When the (11-20) surface of InAlTe2 in R3m (10.1 Å film) is calculated with GGA-PBEsol, the VBM depth below vacuum is 4.62 eV.
When AcZnAsO(101) surface in P4/nmm (3.8 Å slab) is calculated with BEEF-vdW, the VBM depth below vacuum is 3.88 eV.
We ran HSEsol on the (010) surface of BaAuSbTe3 in P21/m (11.1 Å film) and found that its VBM depth below vacuum is 4.82 eV.
We ran r²SCAN on the (0001) surface of Li2NiO2 in P-3m1 (14.8 Å film) and found that its VBM depth below vacuum is 2.91 eV.
When FeSeS(001) surface in P213 (11.0 Å slab) is calculated with GGA-PBEsol, the VBM depth below vacuum is 4.93 eV.
We ran r²SCAN on Sr2CN2F2(11-20) surface in P-3m1 (10.0 Å slab) and found that its VBM depth below vacuum is 4.07 eV.
We ran r²SCAN on NaLiZnO2(100) surface in C2/m (15.8 Å slab) and found that its VBM depth below vacuum is 4.16 eV.
We ran GGA-PBEsol on YTaN2O(010) surface in Pmc21 (6.1 Å slab) and found that its VBM depth below vacuum is 5.30 eV.
When wurtzite InBi(11-20) surface (4.7 Å slab) is calculated with WC, the VBM depth below vacuum is 4.48 eV.
When FrRb4H5(100) surface in Immm (4.2 Å slab) is calculated with MVS, the VBM depth below vacuum is 3.46 eV.
When a 2D slab of CoTeMoO6 in P21212 (1 layer thick) is calculated with r²SCAN (remark: not the ground state), the VBM depth below vacuum is 6.48 eV.
We ran HSE on scheelite-type BaMoO4(001) surface (9.5 Å slab) and found that its VBM depth below vacuum is 8.01 eV.
We ran r²SCAN on a (010) film of GaAl2N3 (about 14 Å thick ({110} on the underlying cubic axes), with In for the outermost Al) and found that its VBM depth below vacuum is 5.41 eV.
When In5As4Sb(100) surface in Imm2 (4.4 Å slab) is calculated with HISS+SOC, the VBM depth below vacuum is 5.65 eV.
We ran r²SCAN on Ba2ThS6(100) surface in P42/nmc (5.5 Å slab) and found that its VBM depth below vacuum is 4.70 eV.
We ran HSE03 on In3AsS3(010) surface in Cm (6.1 Å slab) and found that its VBM depth below vacuum is 6.03 eV.